Formula  Case  Theory  Remark  Result
bare (110) face of molybdenum  reaction [C8H17S]* + MoCl5 → Cl* + [C8H17S]MoCl4* at a full inhibitor layer of 1-octanethiol (bound by OctSH → C8H17S* + ½ H2; 5.9 per nm²), less one molecule per cell,, surface cell area 1.54 nm², p = 10 Pa  transition-state theory on rev-vdW-DF2//r2SCAN+rVV10  not checked against measurements; each molecule is taken to wait as the bound ion; from a constrained structure, not a true saddle; the adsorbed precursor is ionized, so this holds only at about one per cell; the rate leaves out the wait in a deeper state, so may be far too fast; the reference layer relaxed to a lower form; the top may be a constrained point on the way into the layer; with estimated vibrations  common logarithm of the net per-site reaction rate in s⁻¹ at 250 °C, competition from other reactions ignored -2.0; common logarithm of the net per-site reaction rate in s⁻¹ at 400 °C, competition from other reactions ignored -1.8; common logarithm of the net per-site reaction rate in s⁻¹ at 550 °C, competition from other reactions ignored -1.6
amorphous SiO2 surface bearing 4.1 OH groups per nm²  reaction Mo(CO)6 → Mo(CO)5* + CO at a full inhibitor layer of bis(dimethylamino)dimethylsilane (bound by SiMe2(NMe2)2 + H* → SiC4H12N* + C2H7N; 2.1 per nm²), less one molecule per cell,, surface cell area 1.45 nm², p = 10 Pa  transition-state theory on HSE06-D3(BJ)//r2SCAN+rVV10  not checked against measurements; one patch of a glass that a learned potential made; the reference layer relaxed to a lower form; the slab has a lower form; with estimated vibrations  common logarithm of the net per-site reaction rate in s⁻¹ at 150 °C, competition from other reactions ignored -9.7; common logarithm of the net per-site reaction rate in s⁻¹ at 250 °C, competition from other reactions ignored -7.8; common logarithm of the net per-site reaction rate in s⁻¹ at 350 °C, competition from other reactions ignored -6.5
bare (110) face of tungsten  reaction Ru(chd)(CO)3 → C9H7O3Ru* + H* (by C-H scission; Ru(chd)(CO)3 = tricarbonyl(1,3-cyclohexadiene)ruthenium), surface cell area 1.13 nm², p = 10 Pa  transition-state theory on rev-vdW-DF2//r2SCAN+rVV10  this method missed its lab check on sticking probabilities; assumes that the H is carried off; with estimated vibrations  common logarithm of the net per-site reaction rate in s⁻¹ at 150 °C, competition from other reactions ignored -5.7; common logarithm of the net per-site reaction rate in s⁻¹ at 250 °C, competition from other reactions ignored -2.1; common logarithm of the net per-site reaction rate in s⁻¹ at 350 °C, competition from other reactions ignored 0.3; common logarithm of the net per-site reaction rate in s⁻¹ at 450 °C, competition from other reactions ignored 2.1
bare TiN(100)  reaction [CH3S]* + MoCl5 → Cl* + [CH3S]MoCl4* at a full inhibitor layer of methanethiol (bound by MeSH → CH3S* + ½ H2; 6.2 per nm²), less one molecule per cell,, 1.78 nm² cell, gas at 10 Pa  transition-state theory on rev-vdW-DF2//r2SCAN+rVV10  not checked against measurements; from a constrained structure, not a true saddle; in the adsorbed product the ligand only bridges to the surface; its electronic state is in doubt; the adsorbed precursor is ionized, so this holds only at about one per cell; the product can fall back, so it assumes a further step that takes 1 s; the top may be a constrained point on the way into the layer; with estimated vibrations  common logarithm of the net per-site reaction rate in s⁻¹ at 250 °C, competition from other reactions ignored 1.3; common logarithm of the net per-site reaction rate in s⁻¹ at 400 °C, competition from other reactions ignored -2.3; common logarithm of the net per-site reaction rate in s⁻¹ at 550 °C, competition from other reactions ignored -4.6
NH2/NH-terminated amorphous Si3N4 (4.3 NH2/nm², 4.3 NH/nm²)  reaction [C5H7O2]* + Hf(OiPr)4 → OiPr* + [C5H7O2]Hf(OiPr)3 (Hf(OiPr)4 = tetraisopropoxohafnium) at a full inhibitor layer of acetylacetone (enol) (bound by Hacac + NH2* → C5H7O2* + NH3; 3.4 per nm²), less one molecule per cell,, surface cell area 1.16 nm², p = 10 Pa  transition-state theory on ωB97M-V//r2SCAN+rVV10  not checked against measurements; crowded by its periodic images; its edge-sharing tetrahedra may be unusually reactive; one patch of a glass that a learned potential made; the slab has a lower form; with estimated vibrations  common logarithm of the net per-site reaction rate in s⁻¹ at 150 °C, competition from other reactions ignored -24.4; common logarithm of the net per-site reaction rate in s⁻¹ at 250 °C, competition from other reactions ignored -20.9; common logarithm of the net per-site reaction rate in s⁻¹ at 350 °C, competition from other reactions ignored -18.6
bare Ru(0001)  reaction Ti(NMe2)4 → C8H23N4Ti* + H* (by C-H scission; Ti(NMe2)4 = tetrakis(dimethylamido)titanium) at a full inhibitor layer of acetylacetone (enol) (bound by Hacac → C5H7O2* + ½ H2; 2.5 per nm²), 1.57 nm² cell, gas at 10 Pa  transition-state theory on optB88-vdW//r2SCAN+rVV10  not checked against measurements; a product has no bond to the surface, and might desorb; assumes that the H is carried off; the inhibitors move aside, over an unknown barrier; with estimated vibrations  common logarithm of the net per-site reaction rate in s⁻¹ at 150 °C, competition from other reactions ignored -11.6; common logarithm of the net per-site reaction rate in s⁻¹ at 250 °C, competition from other reactions ignored -10.7; common logarithm of the net per-site reaction rate in s⁻¹ at 350 °C, competition from other reactions ignored -10.0
Cu2O(100) with 5.6×10¹⁴ cm⁻² bridging OH (copper native oxide model)  reaction O-H* + Hf(MeCp)2Me(OMe) → O-Hf(MeCp)2Me* + MeOH (Hf(MeCp)2Me(OMe) = methoxo(methyl)bis(methylcyclopentadienyl)hafnium), surface cell area 1.43 nm², p = 10 Pa  transition-state theory on r2SCAN+rVV10  this method missed its lab check on sticking probabilities  common logarithm of the net per-site reaction rate in s⁻¹ at 150 °C, competition from other reactions ignored 3.3; common logarithm of the net per-site reaction rate in s⁻¹ at 250 °C, competition from other reactions ignored 1.9; common logarithm of the net per-site reaction rate in s⁻¹ at 350 °C, competition from other reactions ignored 0.9; common logarithm of the net per-site reaction rate in s⁻¹ at 450 °C, competition from other reactions ignored 0.2
amorphous Al2O3 surface bearing 7.2 OH groups per nm²  reaction O-H* + Mo(NtBu)2(NMe2)2 → O-Mo(NtBu)2(NMe2)* + HNMe2 (Mo(NtBu)2(NMe2)2 = bis(tert-butylimido)bis(dimethylamido)molybdenum) at a full inhibitor layer of bis(dimethylamino)dimethylsilane (bound by SiMe2(NMe2)2 + H* → SiC4H12N* + C2H7N; 1.8 per nm²), less one molecule per cell,, surface cell area 1.11 nm², p = 10 Pa  transition-state theory on r2SCAN+rVV10  not checked against measurements; crowded by its periodic images; from a constrained structure, not a true saddle; one patch of a glass that a learned potential made; the slab has a lower form; the top may be a constrained point on the way into the layer; with estimated vibrations  common logarithm of the net per-site reaction rate in s⁻¹ at 150 °C, competition from other reactions ignored 1.9; common logarithm of the net per-site reaction rate in s⁻¹ at 250 °C, competition from other reactions ignored 0.8; common logarithm of the net per-site reaction rate in s⁻¹ at 350 °C, competition from other reactions ignored 0.1
bare Cu(111)  reaction [C6H6N]* + HfCp(NMe2)3 → NMe2* + [C6H6N]Hf(C5H5)(NMe2)2 (HfCp(NMe2)3 = (cyclopentadienyl)tris(dimethylamido)hafnium) at a full inhibitor layer of aniline (bound by aniline → C6H6N* + ½ H2; 5.4 per nm²), 1.48 nm² cell, gas at 10 Pa  transition-state theory on rev-vdW-DF2//r2SCAN+rVV10  not checked against measurements; a surface atom is drawn up, over an unknown barrier; an inhibitor lifts off the surface, over an unknown barrier; from a constrained structure, not a true saddle; the final products' energy is unknown; with estimated vibrations  common logarithm of the net per-site reaction rate in s⁻¹ at 150 °C, competition from other reactions ignored -28.3; common logarithm of the net per-site reaction rate in s⁻¹ at 250 °C, competition from other reactions ignored -23.4; common logarithm of the net per-site reaction rate in s⁻¹ at 350 °C, competition from other reactions ignored -20.0
amorphous HfO2 surface bearing 6.7 OH groups per nm²  reaction HfCl4 → HfCl3* + Cl* at a full inhibitor layer of butanethiol (bound by BuSH + OH* → C4H9S* + H2O; 3.3 per nm²), surface cell area 1.19 nm², p = 10 Pa  transition-state theory on optB88-vdW//r2SCAN+rVV10  not checked against measurements; an unconfirmed saddle; one patch of a glass that a learned potential made; the product can fall back, so it assumes a further step that takes 1 s; with estimated vibrations  common logarithm of the net per-site reaction rate in s⁻¹ at 150 °C, competition from other reactions ignored -8.6; common logarithm of the net per-site reaction rate in s⁻¹ at 250 °C, competition from other reactions ignored -7.0; common logarithm of the net per-site reaction rate in s⁻¹ at 350 °C, competition from other reactions ignored -7.7
amorphous TiO2 with 4.1 OH per nm²  reaction C4H12NOSi* + H2O → C4H13NOSi + OH* at a full inhibitor layer of bis(dimethylamino)dimethylsilane (bound by SiMe2(NMe2)2 + H* → SiC4H12N* + C2H7N; 2.0 per nm²), 1.46 nm² cell, gas at 10 Pa  transition-state theory on r2SCAN+rVV10  this method missed its lab check on layers' densities and losses; a higher saddle may lie on the way; one patch of a glass that a learned potential made; the loss may only thin the layer  common logarithm of the net per-site reaction rate in s⁻¹ at 150 °C, competition from other reactions ignored -4.1; common logarithm of the net per-site reaction rate in s⁻¹ at 250 °C, competition from other reactions ignored -3.0; common logarithm of the net per-site reaction rate in s⁻¹ at 350 °C, competition from other reactions ignored -2.5; common logarithm of the net per-site reaction rate in s⁻¹ at 450 °C, competition from other reactions ignored -2.1